DFT results

We ran r2SCAN+rVV10 on GeSi4C5 (I-4) (anion: C) and found that its ΔE_hydrolysis (to CH₄) is -2.05 eV per H₂O.